Computed values

crystal; space group; system; method; remark; result
AlAuBa2O4; P4/mmm, #123; -; PBEsol; doubtful; electron effective mass 1.05 electron masses
AlAsBiIn; P-4m2, #115; -; r2SCAN; -; formation energy -0.21 eV per atom
B4HfSc; Immm, #71; -; MS0; -; computed band gap 0.00 eV
Ga2AlB2N5; Imm2; at 2 GPa; r2SCAN+rVV10; -; "longest distance from Al to its first shell of neighbours 1.873 Å; change in volume -0.772 %"
AsTeBr; P63mc; -; rev-vdW-DF2; -; formation energy -0.36 eV per atom
Al3Co4La; R-3m, #166; -; HSE06; -; "elastic constant C33 164.0 GPa; elastic constant C44 18.20 GPa; Poisson's ratio (Hill average) 0.359"
AlH2I5; P1, #1; -; PET-OMat-S+D3(BJ) (machine-learned potential); -; lowest optical phonon at the zone centre (negative if imaginary) 30.52 cm⁻¹
CsCl-type AlRh; -; +1% biaxial strain in the (111) plane; PBEsol; -; lowest optical phonon at the zone centre (negative if imaginary) 272.1 cm⁻¹
AlZr2; I4/mcm, #140; -; WC; -; density of states within about 0.2 eV of the Fermi level 1.185 states/eV per atom
Al3Rh4Ti; P4/mmm, #123; -; HSE06; without LO-TO splitting; highest zone-center phonon 385 cm⁻¹
CdGaAsTe; R3m; -; LDA; -; lowest optical phonon at the zone centre (negative if imaginary) 36.88 cm⁻¹
As2PtSr; P2/m, #10; -; PBEsol; -; formation energy -0.81 eV per atom
CuLiS; Cmcm, #63; -; HSE06; -; "density 3.823 g/cm³; mean distance to the nearest neighbour 2.435 Å; mean distance from Li to its 12 nearest neighbours 2.816 Å"
CHfNNb; Pmma, #51; -; HSE06; -; density of states within about 0.2 eV of the Fermi level 0.210 states/eV per atom
AgCaClS; R3m, #160; -; rVV10; -; formation energy -1.50 eV per atom
Mn3CoNi2; Pmmm; -; PET-OMat-S (machine-learned potential); "not the ground state; without LO-TO splitting"; highest zone-center phonon 269 cm⁻¹